Simulation summary

NbRu2Ir (P4/mmm) was studied in PET-MAD-S 1.6 (machine-learned potential), where its energy of formation equals -0.4 eV per atom. WMoCSi (P3m1) was studied in PBE+SOC, where its energy of formation equals -0.1 eV per atom. Li3La (Pm-3m) was studied in DFT (PBE), where its energy of formation equals 0.3 eV per atom. Experiment gives CsO3Br (R3m) a formation enthalpy of -374.5 kJ/mol (single crystal, 298 K). CsO3Br (R3m) was studied in DFT (PBEsol), where its energy of formation equals -0.8 eV per atom.